Computed values

hybrid DFT (HSE06) gives ZnCd4Se2Te3 in Cm a lattice constant a of 23.30 Å, a lattice constant b of 4.446 Å, a lattice constant c of 6.263 Å, a density of 5.605 g/cm³, a mean distance to the nearest neighbour of 2.665 Å and a β of the conventional cell of 105.4 °.
hybrid DFT (HSE06) predicts that a (10-10)-oriented slab of ScPtSn (about 8 Å thick, with Cu for the outermost Pt) has a density of states within about 0.2 eV of the Fermi level of 0.575 states/eV per atom.